Computed values

Task: estimate the TASK result for RbMgSb (P4/nmm) (remark: doubtful).
Answer: orientationally averaged effective hole mass (harmonic average) 0.620 mₑ

Task: estimate the LDA result for RbTl<sub>2</sub>NbSe<sub>4</sub> (No. 121).
Answer: orientationally averaged effective hole mass (harmonic average) 0.552 mₑ